We ran r2SCAN on r2SCAN+rVV10 geometries on one triplet O2 molecule in amorphous TiSi2O6 (remark: not checked against measurements; a learned potential made the glass; the search can miss sites where the gas takes an electron or reacts) and found that its solution energy at the lowest site (from the free gas, negative if bound, median over 5 cells) is -0.10 eV.
When a pair made of a carbon dopant on a nitrogen site and a zirconium dopant on an aluminum site (C(N)–Zr(Al)) in aluminum nitride (in its lowest form at each charge) is calculated with DFT-r2SCAN (remark: not checked against measurements), the relaxation volume (charge -1, Fermi level at the valence band top) is 13.3 Å³, the relaxation volume (charge -1, Fermi level at the conduction band bottom) is 6.6 Å³, the slope of the formation energy with tensile biaxial strain in the (001) plane (charge -1, Fermi level at the valence band top) is -480 meV/%, the slope of the formation energy with tensile strain under uniaxial stress along [100] (charge -1, Fermi level at the valence band top, minimum over orientations) is -195 meV/% and the slope of the formation energy with tensile strain under uniaxial stress along [100] (charge -1, Fermi level at the valence band top, maximum over orientations) is -160 meV/%.
We ran DFT-r2SCAN on N diffusion along the (21-31) twin boundary in hcp Ru (remark: this method missed its lab check) and found that its energy of the substitutional N above the most stable state of N there is 1.22 eV and its energy of the interstitial N above the most stable state of N there is 0.00 eV.
We ran transition-state theory with Eckart tunneling on ωB97M-V//ωB97X-D3(BJ) on the gas-phase protolysis MoHCl3 + H2 → MoH2Cl2 + HCl (remark: this method missed its lab check on rates) and found that its log10 of the rate constant in cm³ molecule⁻¹ s⁻¹ (100 °C, high-pressure limit) is -30.0, its log10 of the rate constant in cm³ molecule⁻¹ s⁻¹ (200 °C, high-pressure limit) is -26.1, its log10 of the rate constant in cm³ molecule⁻¹ s⁻¹ (300 °C, high-pressure limit) is -23.5 and its log10 of the rate constant in cm³ molecule⁻¹ s⁻¹ (400 °C, high-pressure limit) is -21.7.
We ran r2SCAN on HSE06 geometries on Al on Hf's site next to Ti on Hf's site in monoclinic HfO2 (space group P21/c) (charge 0, spin 1/2, about C1 symmetry, nucleus: O with 1 Al at 2.10 Å, 1 Ti at 2.24 Å and 1 Hf at 2.26 Å, with the most spin) (remark: a lower, rearranged state exists) and found that its quadrupole coupling eQVzz/h of ¹⁷O is -12.8 MHz and its net spin on the atom (in its Voronoi cell) is 0.810 electrons.
When polar orthorhombic (Pca21) HfO₂ with Be on 3.12% of the cation sites and compensating vacancies on 1.56% of the O sites (clamped to the polar phase's (001) plane at +2% biaxial strain, in its own lowest orientation, one quasi-random Hf31BeO63 cell) is calculated with r2SCAN+rVV10, the volume per cation site is 34.01 Å³ and the mean in-plane stress (positive if tensile) is 6.9 GPa.
We ran RPBE//rev-vdW-DF2 on C adatom on Al/Co-terminated CoAl(110) with 6.6 Al(CH₃) per nm² preadsorbed (0.91 nm² cell) (remark: the same calculation in rev-vdW-DF2 missed its lab check on clean surfaces) and found that its formation energy (against CH4(g) and H2(g)) is 2.53 eV and its change in adsorption energy from the clean surface (positive if weaker) is 0.58 eV.
We ran DFT-r2SCAN on a freestanding 0.8-nm-thick (100)-oriented thin film of purple plague (space group Fm3̄m) (5 atomic layers, both faces Al-terminated, 300 K, current along [011]) (remark: not checked against measurements) and found that its ballistic conductance per width (Fermi level shifted by -0.2 eV) is 8.49 G₀/nm, its ballistic conductance per width (Fermi level shifted by -0.1 eV) is 9.33 G₀/nm, its ballistic conductance per width (Fermi level shifted by +0.1 eV) is 9.32 G₀/nm and its ballistic conductance per width (Fermi level shifted by +0.2 eV) is 8.64 G₀/nm.
When a pair made of a chlorine dopant on an oxygen site and a niobium dopant on a zirconium site (Cl(O)–Nb(Zr)) in monoclinic zirconia (charge -1, spin 1/2, on the O site with 3 Zr at a mean 2.09 Å, about C1 symmetry, nucleus: Nb with 6 O at 2.12 to 2.34 Å and 1 Cl at 2.39 Å, part of the defect and with the most spin) is calculated with PBEsol on HSE06 geometries (remark: transition-metal guests' couplings missed their lab check; the orbital term is left out, and may be large), the axial ⁹³Nb hyperfine coupling b (A∥ = a + 2b) is -70.5 MHz.
We ran PBEsol on HSE06 geometries on F on O's site next to Mg on Al's site in θ-Al2O3 (space group C2/m) (charge +1, spin 1/2, on the O site with 3 Al at a mean 1.83 Å and the Al site with 6 O at a mean 1.93 Å, about C1 symmetry, nucleus: Al with 6 O at 1.87 to 1.98 Å, 1.98 Å from the atom with the most spin) (remark: HSE06, which gave the structure, may spread the hole too far; the isotropic part lacks core polarization) and found that its isotropic ²⁷Al hyperfine coupling a is -10.6 MHz and its axial ²⁷Al hyperfine coupling b (A∥ = a + 2b) is 0.44 MHz.
We ran DFT-HSE06 on a Ge vacancy near the Al₂O₃/Ge(001) interface (0.6 Å into the Ge from interface 1, the upper (001) face of Ge against Al2O3, at a site bonded to 2 Ge + 2 O) (remark: one site in one model; its rebonding leaves an atom further out short of a bond) and found that its net spin moment (charge state 0) is 0.00 μB and its shortest distance across the vacancy, Ge-Ge (charge state 0) is 2.81 Å.
When the band of the antisymmetric Si-H stretch of SiH2 bonded to Cl and Ge (one mode per cell) at the reacting site after the step SiH3Cl(g) → SiH2Cl* + H* (at neighbouring atoms of two dimers in one row (bare Si and bare Ge)) on adsorbate-free Si(001)-(2x1) (2.4 nm² cell) is calculated with rev-vdW-DF2 (remark: not checked against measurements; the product may have lower forms), the infrared intensity (per cell, field normal to the surface) is 0.2 km/mol.
We ran DFT-r2SCAN on a freestanding 1.47-nm-thick (100)-oriented thin film of Cu₃Al (space group Pmmn) (with the a axis shorter than b, 7 atomic layers, 300 K, current along [001], by projection on atomic spheres) and found that its share of the ballistic conductance (layer 1 from the top, Al/Cu) is 15.4 %, its share of the ballistic conductance (layer 2 from the top, Al/Cu) is 14.1 %, its share of the ballistic conductance (layer 3 from the top, Al/Cu) is 13.6 % and its share of the ballistic conductance (layer 4 from the top, Al/Cu) is 13.8 %.
We ran LAK on r2SCAN geometries on an O atom (bonded to 2 In and 1 Zn; 3.49 Å from the defect) at an O vacancy (charge 0; the missing O was bonded to 2 In and 1 Ga; nearest metals Zn at 1.5 Å, Ga at 1.8 Å, In at 2.2 Å, In at 2.4 Å and In at 3.7 Å) in a-InGaZnO (In:Ga:Zn = 1:2:1) (remark: such values missed their lab check; a learned potential made the glass) and found that its quadrupole coupling C_Q of ¹⁷O is -3.60 MHz.
We ran RPBE ΔSCF on r2SCAN+rVV10 geometries on a C atom (bonded to 3 H and C) of intact adsorbed Si(nPr)(OMe)3 on pristine molybdenum (110) substrate (coverage 0.65 per nm²) (remark: not checked against measurements; at best metastable, as a reacted form is lower; a charge-transfer final state, so the main line may lie higher) and found that its core-level C 1s binding-energy shift (relative to C bonded to 3 H and C in gaseous Si(nPr)(OMe)3, after adding the adsorbate-free surface's work function) is 0.45 eV.
When the gas-phase conversion of Ti(CH₃O)₂F₂ to Ti(CH₃O)₃F via protonolysis by CH₃OH with release of HF is calculated with transition-state theory with Eckart tunneling on r2SCAN-D4//ωB97X-D3(BJ) (remark: the same calculation in ωB97M-V missed its lab check on rates), the log10 of the rate constant in cm³ molecule⁻¹ s⁻¹ (100 °C, high-pressure limit) is -16.8, the log10 of the rate constant in cm³ molecule⁻¹ s⁻¹ (200 °C, high-pressure limit) is -16.2, the log10 of the rate constant in cm³ molecule⁻¹ s⁻¹ (300 °C, high-pressure limit) is -15.9 and the log10 of the rate constant in cm³ molecule⁻¹ s⁻¹ (400 °C, high-pressure limit) is -15.7.